PBEsol ΔSCF on r2SCAN+rVV10 geometries predicts that a Si atom (in C4H12NSi; bonded to 2 H and N, and to O of the surface) of the adsorbed product of the step O-H* + SiH2(NEt2)2 → O-SiH2(NEt2)* + HNEt2 on hydroxylated α-Al2O3(0001), with 15.3 bridging OH per nm² (coverage 0.73 per nm²) (remark: not checked against measurements; the product may have lower forms) has a core-level Si 2p3/2 binding-energy shift (relative to Si bonded to 2 H and 2 N in gaseous SiH2(NEt2)2) of -0.63 eV.
HSE06 ΔSCF on r2SCAN+rVV10 geometries gives a Si atom (in C2H6NSi; bonded to H, N and C, and to O of the surface) of the adsorbed product of the step O-SiH(NMe2)2* → O-SiH(NMeCH2)* + HNMe2 (earlier: SiH(NMe2)3 binds at O-H and loses NMe2 as HNMe2) on amorphous SiO₂ surface at a coverage of 4.1 OH per nm² (surface coverage 0.69 nm⁻²) (remark: not checked against measurements; one small patch, and a learned potential made the glass; the surface is metastable, as it has a lower form; the product may have lower forms) a core-level Si 2p3/2 binding-energy shift (relative to Si bonded to H and 3 N in gaseous SiH(NMe2)3) of 1.56 eV.